First-principles data

## orthorhombic Ti2RuNiGe2 [#31], (100) facet, slab thickness = 7.6 Å
PET-OMat-S (machine-learned potential) results
specific surface energy: 1.93 J/m²

## LaOH [R-3m], (11-20) surface, 10.0 Å film
DFT-r2SCAN results
specific surface energy: 0.90 J/m²

## orthorhombic MgHf3N [#63], (110) facet, slab thickness = 6.3 Å
DFT-HSE06 results
remark: doubtful: it includes the strain energy of another functional's geometry
specific surface energy: 2.18 J/m²

## BaMgBi2 [P4/nmm], (100) surface, 4.7 Å film
DFT-r2SCAN results
remark: doubtful: it includes the strain energy of another functional's geometry
specific surface energy: 0.54 J/m²

## tetragonal MnFeAl2 [#119], (100) facet, slab thickness = 7.2 Å
DFT-PBEsol results
specific surface energy: 2.21 J/m²

## tetragonal NbMoN [#129], (100) facet, slab thickness = 10.8 Å
TM results
remark: doubtful: it includes the strain energy of another functional's geometry
specific surface energy: 3.47 J/m²

## TiAgZnIn [P4mm], (110) surface, 4.2 Å film
DFT-r2SCAN results
specific surface energy: 1.16 J/m²

## tetragonal ordered Cd0.6Zn0.4S0.6Te0.4 [#119], (100) facet, slab thickness = 8.4 Å
DFT (LDA) results
remark: doubtful: it includes the strain energy of another functional's geometry
specific surface energy: 0.41 J/m²

## tetragonal Zr4In2N [#141], (101) facet, slab thickness = 8.7 Å
DFT-HSE06 results
remark: doubtful: it includes the strain energy of another functional's geometry
specific surface energy: 1.79 J/m²

## trigonal Fe2Co3Ge [#164], (10-10) facet, slab thickness = 3.4 Å
HISS results
remark: doubtful: it includes the strain energy of another functional's geometry
specific surface energy: 2.39 J/m²

## cubic KNa2Sb [#225], (110) facet, slab thickness = 13.6 Å
DFT-PBEsol results
specific surface energy: 0.39 J/m²

## tetragonal NbCu2Zn3 [#123], (110) facet, slab thickness = 6.0 Å
DFT (LDA) results
remark: doubtful: it includes the strain energy of another functional's geometry
specific surface energy: 2.31 J/m²

## cubic TiWMoAl [#216], (110) facet, slab thickness = 4.4 Å
EAM (force field) results
specific surface energy: 1.59 J/m²

## monoclinic La3Ni4Ga2 [#12], (010) facet, slab thickness = 6.3 Å
DFT (LDA) results
remark: doubtful: it includes the strain energy of another functional's geometry
specific surface energy: 1.50 J/m²

## tetragonal RhPt3 [#123], (110) facet, slab thickness = 3.9 Å
DFT (LDA) results
remark: doubtful: it includes the strain energy of another functional's geometry
specific surface energy: 2.73 J/m²

## orthorhombic ZrAsS [#71], (100) facet, slab thickness = 8.9 Å
PET-MAD-S 1.6 (machine-learned potential) results
specific surface energy: 1.33 J/m²

## TaFeGe [P63mc], (11-20) surface, 8.1 Å film
HSEsol results
remark: doubtful: it includes the strain energy of another functional's geometry
specific surface energy: 1.88 J/m²

## LaTa2Fe3 [P4/mmm], (110) surface, 8.6 Å film
PET-OMat-S (machine-learned potential) results
specific surface energy: 1.55 J/m²

## orthorhombic PtSi [Pnma], (110) surface, 7.6 Å film
GAM results
remark: doubtful: it includes the strain energy of another functional's geometry
specific surface energy: 1.32 J/m²

## hexagonal ordered Nb2BSn0.5Ge0.5 [#187], (11-20) facet, slab thickness = 8.2 Å
r²SCAN+SOC results
remark: doubtful: it includes the strain energy of another functional's geometry
specific surface energy: 2.45 J/m²

## trigonal YGa3Al2 [#164], (11-20) facet, slab thickness = 9.0 Å
MACE-MPA-0 (machine-learned potential) results
specific surface energy: 0.77 J/m²

## tetragonal CeAu4Zn2 [#139], (100) facet, slab thickness = 3.5 Å
r²SCAN+SOC results
remark: doubtful: it includes the strain energy of another functional's geometry
specific surface energy: 1.23 J/m²

## rhombohedral In2Ga2N3As [#160], (11-20) facet, slab thickness = 8.9 Å
DFT-r2SCAN results
specific surface energy: 0.79 J/m²

## rhombohedral Hf2InC [#160], (11-20) facet, slab thickness = 6.6 Å
DFT-r2SCAN results
specific surface energy: 2.22 J/m²